DFT results

At the HSE06 hybrid DFT level, a defect pair of C replacing N and Ge replacing Si in β-N4Si3 (energetically preferred configuration in each charge state) (remark: not checked against measurements) shows a V_rel (q = 0) of 7.9 Å^3. At the r2SCAN meta-GGA level, a defect pair of Ca replacing Al and N replacing O in α-Al2O3 (energetically preferred configuration in each charge state) (remark: not checked against measurements) shows a relaxation volume for q = -1, EF at the VBM of 14.9 Å^3 and a trace of the relaxation volume tensor for q = -1, EF at the CBM of 7.0 Å^3. At the r2SCAN meta-GGA level, a defect pair of N replacing O and Na replacing Mg in rock salt MgO (energetically preferred configuration in each charge state) (remark: not checked against measurements) shows a relaxation volume for q = +3, EF at the VBM of 25.1 Å^3 and a trace of the relaxation volume tensor for q = +3, EF at the CBM of 54.6 Å^3. According to HSE06 hybrid DFT, a defect pair of In replacing Zn and an O vacancy in wurtzite OZn in P63mc (energetically preferred configuration in each charge state) (remark: not checked against measurements) has a relaxation volume for q = +1, EF at the VBM of 3.3 Å^3, a trace of the relaxation volume tensor for q = +1, EF at the CBM of 5.9 Å^3, a change in formation energy per unit tensile biaxial strain in the (001) plane for charge state +1 with the Fermi level at the valence band maximum of -37 meV/%, a dE_f/dε for uniaxial stress ∥ [100] (ε > 0 in tension, q = +1, EF = E_VBM, min. over orientations) of -16 meV/% and a formation energy change per unit tensile strain under [100] uniaxial stress, highest value over orientations, q = +1, EF at the valence band maximum of -8 meV/%. According to DD-r2SCAN, a defect pair of C replacing O and Ge replacing Ga in beta-Ga2O3 (energetically preferred configuration in each charge state) (remark: not checked against measurements) has a V_rel (q = 0) of 3.6 Å^3. At the HSE06 hybrid DFT level, a defect pair of N replacing O and a H interstitial in hafnon (HfO4Si) (energetically preferred configuration in each charge state) (remark: not checked against measurements) shows a relaxation volume for q = +2, EF at the VBM of 4.7 Å^3, a trace of the relaxation volume tensor for q = +2, EF at the CBM of 12.6 Å^3, a change in formation energy per unit tensile biaxial strain in the (001) plane for charge state +2 with the Fermi level at the valence band maximum of -50 meV/%, a dE_f/dε for uniaxial stress ∥ [100] (ε > 0 in tension, q = +2, EF = E_VBM, min. over orientations) of -49 meV/% and a formation energy change per unit tensile strain under [100] uniaxial stress, highest value over orientations, q = +2, EF at the valence band maximum of 1 meV/%. At the r2SCAN meta-GGA level, P at a vacancy trap site in Pt in Fm-3m (nearest neighbors of P: 8 Pt) (remark: run without spin, though r2SCAN would give the crystal moments; rough, from a coarse k-mesh) shows a relaxation volume ΔV_rel of 1.8 Å^3. According to HSEsol, Bi replacing B in c-AsB (energetically preferred configuration in each charge state) (remark: not checked against measurements) has a V_rel (q = 0) of 27.0 Å^3, a slope of the defect formation energy versus biaxial strain in the (001) plane (tensile positive) for charge state 0 of -382 meV/%, a strain sensitivity of the defect formation energy under [110] uniaxial tensile stress, signed minimum over orientations (q = 0) of -213 meV/% and a strain derivative of the defect formation energy for uniaxial stress along [110] (tensile strain positive), charge state 0, maximum over defect orientations of -161 meV/%. At the r2SCAN meta-GGA level, a F interstitial in Os in P63/mmc (most stable position, F coordination: 4 Os) (remark: rough, from a coarse k-mesh) shows a relaxation volume ΔV_rel of 13.2 Å^3. At the r2SCAN meta-GGA level, Sr on Hf's site next to W on Hf's site in HfZrO4 in Pc (an ordered alloy, in its lowest form at each charge) (remark: not checked against measurements) shows a V_rel (q = 0) of 9.6 Å^3, a slope of the defect formation energy versus biaxial strain in the (001) plane (tensile positive) for charge state 0 of -176 meV/% and a ∂E_form/∂ε for [100] uniaxial loading with free lateral relaxation, tensile strain positive, charge 0 of -56 meV/%. According to r2SCAN meta-GGA, S trapped at a vacancy of Al in Ru2Al3 in I4/mmm (the lowest of the inequivalent Al sites, S next to 4 Ru and 5 Al) (remark: rough, from a coarse k-mesh) has a relaxation volume ΔV_rel of -0.2 Å^3. According to DD-r2SCAN, a defect pair of As replacing Si and B replacing C in 4H-CSi in P63mc (energetically preferred configuration in each charge state) (remark: not checked against measurements) has a V_rel (q = 0) of 6.7 Å^3, a slope of the defect formation energy versus biaxial strain in the (001) plane (tensile positive) for charge state 0 of -177 meV/%, a strain sensitivity of the defect formation energy under [100] uniaxial tensile stress, signed minimum over orientations (q = 0) of -74 meV/% and a strain derivative of the defect formation energy for uniaxial stress along [100] (tensile strain positive), charge state 0, maximum over defect orientations of -69 meV/%. According to r2SCAN meta-GGA, a defect pair of Si replacing As and an As vacancy in cubic AsGa (energetically preferred configuration in each charge state) has a relaxation volume for q = +2, EF at the VBM of 20.6 Å^3, a trace of the relaxation volume tensor for q = +2, EF at the CBM of 56.1 Å^3, a (dE_f/dε_∥)_min over orientations, (001) biaxial strain, tension positive, q = +2, EF = E_VBM of -114 meV/%, an upper bound over defect orientations of the formation energy change per unit tensile biaxial strain in the (001) plane, charge +2, Fermi level at VBM of -92 meV/%, a dE_f/dε for uniaxial stress ∥ [110] (ε > 0 in tension, q = +2, EF = E_VBM, min. over orientations) of -58 meV/% and a formation energy change per unit tensile strain under [110] uniaxial stress, highest value over orientations, q = +2, EF at the valence band maximum of -39 meV/%. At the r2SCAN meta-GGA level, a defect pair of Hf replacing B and a B vacancy in BN in F-43m (in the lowest-lying minimum on its diffusion path) (remark: not checked against measurements) shows a relaxation volume for q = -2, EF at the VBM of 16.6 Å^3 and a trace of the relaxation volume tensor for q = -2, EF at the CBM of 15.5 Å^3. According to r2SCAN meta-GGA, a defect pair of Hf replacing Al and a La vacancy in rhombohedral perovskite AlLaO3 (energetically preferred configuration in each charge state) (remark: rough, as the host's stress is far from linear; not checked against measurements) has a relaxation volume for q = -2, EF at the VBM of 13.3 Å^3, a trace of the relaxation volume tensor for q = -2, EF at the CBM of 15.2 Å^3, a change in formation energy per unit tensile biaxial strain in the (001) plane for charge state -2 with the Fermi level at the valence band maximum of -220 meV/%, a dE_f/dε for uniaxial stress ∥ [100] (ε > 0 in tension, q = -2, EF = E_VBM, min. over orientations) of -87 meV/% and a formation energy change per unit tensile strain under [100] uniaxial stress, highest value over orientations, q = -2, EF at the valence band maximum of -24 meV/%. According to HSE06 hybrid DFT, a defect pair of Mg replacing Si and a Li interstitial in quartz (O2Si) in P3221 (energetically preferred configuration in each charge state) (remark: not checked against measurements) has a V_rel (q = 0) of 25.7 Å^3.